DFT results

DFT (r2SCAN) gives the (20-1) surface plane of In3 Pd1 Sr2 [Cm] an Ead (intact H2S, r2SCAN) of -0.53 eV.

DFT (r2SCAN) gives the (100) surface of NbWNi6 [Pmm2] an Ead (intact H2S, r2SCAN) of -0.92 eV.